First-principles data

r2SCAN on r2SCAN+rVV10 geometries predicts that a surface Ge atom (bonded to 2 Ge, and to 2 O of the adsorbate; 1.6 Å below the adsorbate-free surface's top heavy atom) beside reacted RuO4 (turned into HO4Ru (with H from the slab, on Ge)) on OH- and H-passivated Ge(100)-2×1 (one of each per dimer, OH lining one side of the row and H the other) (coverage 0.78 per nm²) (remark: other products may be lower) has a net Bader charge of the germanium atom in the ground state of 1.12 e and a q_Bader(Ge) with the core hole (hole charge included) of 1.04 e.